Simulation summary

r2SCAN+rVV10 run on rutile TiO2 with 2 Al for Ti and 1 O vacancy in 16 formula units, lowest arrangement found, (101) film clamped to the lattice of MoO2, space group P1 (remark: not checked against measurements; the rutile cell can't hold a distortion that may lower it; for one orientation of the dopants) finished: average bond length dav of Al = 1.926 angstrom, shortest bond distance involving aluminum = 1.854 angstrom, CN_eff(Al) = 5.8, largest Al displacement magnitude u_max from ideal positions = 0.09 angstrom, average bond length dav of Ti = 1.937 angstrom, shortest bond distance involving titanium = 1.727 angstrom
r2SCAN+rVV10 run on 180° wall between polar domains on the (11-20) plane of wurtzite Al0.583In0.417N, the armchair inversion boundary, one random arrangement of 240 sites finished: mean Al bond length in the bulk-like region of a domain = 1.916 angstrom, mean In bond length in the bulk-like region of a domain = 2.133 angstrom, average bond length of Al at the domain wall = 1.905 angstrom, average bond length of In at the domain wall = 2.130 angstrom
r2SCAN+rVV10 run on Al-doped anatase TiO2 with 2 Al substituting for Ti and 1 oxygen vacancy per 8 formula units, lowest arrangement found, stress-free, space group P-1 (remark: not checked against measurements; the anatase cell is partly reconstructed; a lower form of the anatase cell exists) finished: average bond length dav of Al = 1.819 angstrom, CN_eff(Al) = 4.8, average bond length dav of Ti = 1.931 angstrom, CN_eff(Ti) = 5.4
r2SCAN+rVV10 run on 180° wall between polar domains on the (11-20) plane of wurtzite Al0.833Mg0.083Zr0.083N, the armchair inversion boundary, one random arrangement of 240 sites finished: mean Al bond length in the bulk-like region of a domain = 1.901 angstrom, mean Mg bond length in the bulk-like region of a domain = 2.044 angstrom, mean Zr bond length in the bulk-like region of a domain = 2.055 angstrom, average bond length of Al at the domain wall = 1.895 angstrom, average bond length of Mg at the domain wall = 2.035 angstrom, average bond length of Zr at the domain wall = 2.054 angstrom